orthorhombic Ta-W compound Ta₅W₃ [Cmmm] / WC / density of states within about 0.2 eV of the Fermi level: 0.911 states/eV per atom
monoclinic CsVS₂ (cesium vanadium sulfide) [C2/c] / r2SCAN / formation energy: -1.36 eV/atom
trigonal Mg-Y-Lu-In compound Mg₂Y₂LuIn [P-3m1] / r²SCAN+SOC / volume: 26.3 Å³/atom
Al3NP2 [P3m1], at 20 GPa / r2SCAN / lowest optical phonon at the zone centre (negative if imaginary): 62.99 cm⁻¹
trigonal Ca₃Cd₂Cu₂As₄ (calcium cadmium copper arsenide) [P-3m1], (11-20)-plane biaxial strain: -0.75% / PET-MAD-S 1.6+D3(BJ) (machine-learned potential) (remark: without LO-TO splitting) / highest zone-center phonon: 238 cm-1
MgPbSn4Se6 [P2/m], +3.6% shear strain between [001] and [010] / r2SCAN / calculated band gap: 0.00 eV
tetragonal Nb-Rh-Al compound NbRh₂Al₃ [P4/mmm] / r2SCAN / density of states within about 0.2 eV of the Fermi level: 0.361 states/eV per atom
monoclinic CaCoS₂O₈ [C2/m] / PBEsol / elastic Debye temperature: 461.2 K